Simulation summary

1. Hg₃Eu (P6₃/mmc): r²SCAN+U Weiss temperature 41 K; vs expt.: Curie-Weiss temperature = -69 K (MgCd3 type)
2. Fe₂MgO₄ (Cmcm): r2SCAN Weiss temperature -571 K